Calculated properties

According to transition-state theory on HSE06-D3(BJ)//r2SCAN+rVV10, the reaction In-O-H* + ZrCl4 → In-O-ZrCl3* + HCl (next cycle's ligand exchange; following O-H* + InMe3 → O-InMe2* + CH4 and then O-InMe2* + H2O → O-InMe(OH)* + CH4 and then O-InMe(OH)* + H2O → O-In(OH)2* + CH4; the grafted In is bonded to one O and one OH of the surface) on α-cristobalite SiO₂(101) surface with 4.9 single silanol groups/nm² (1.63 nm² cell) (remark: r2SCAN+rVV10 missed its lab check on barriers; a lower path may exist; the products lie above the transition state; the starting surface has a lower form) has a lg(k/s⁻¹) for passage over the barrier from the adsorbed state at 100 °C of -1.7, a lg(k/s⁻¹) for passage over the barrier from the adsorbed state at 200 °C of 1.5, a lg(k/s⁻¹) for passage over the barrier from the adsorbed state at 300 °C of 3.6 and a lg(k/s⁻¹) for passage over the barrier from the adsorbed state at 400 °C of 5.0.
At the transition-state theory on rev-vdW-DF2//r2SCAN+rVV10 level, the reaction Ge2H6(g) → Ge2H5* + H* (dissociative adsorption) at the two atoms of the upper terrace's last dimer (bare Si and bare Si) on adsorbate-free Si(001)-2×1 with SB steps in the rebonded configuration (4.73 nm² cell) (remark: r2SCAN+rVV10 missed its lab check on barriers; the steps were kept buckled, though a level form with spins is lower in some methods) shows a common logarithm of the rate constant in s⁻¹ for the adsorbed reactant to cross the barrier at 800 °C of 9.9 and a common logarithm of the rate constant in s⁻¹ for the adsorbed reactant to cross the barrier at 1000 °C of 10.2.